r2SCAN+U predicts that MnSeO3 (space group Pnma) has a bulk modulus of 88 GPa.

r2SCAN meta-GGA gives Ta4NiRh (space group I422) a bulk modulus of 236 GPa.

r2SCAN meta-GGA predicts that CoNi2Cu (space group R3m) has a bulk modulus of 204 GPa.

r2SCAN+U gives CaFe3O5 (space group Cmcm) a bulk modulus of 170 GPa.

r2SCAN meta-GGA predicts that Sc2NbNi9 (space group P4/mmm) has a bulk modulus of 181 GPa.

r2SCAN+rVV10 gives C9H7Mo2N7O6 (space group P-1) a bulk modulus of 20 GPa.

r2SCAN meta-GGA predicts that ScTi4S8 (space group R-3m) has a bulk modulus of 70 GPa.

r2SCAN meta-GGA gives Zr4Fe7Si6 (space group Im-3m) a bulk modulus of 141 GPa.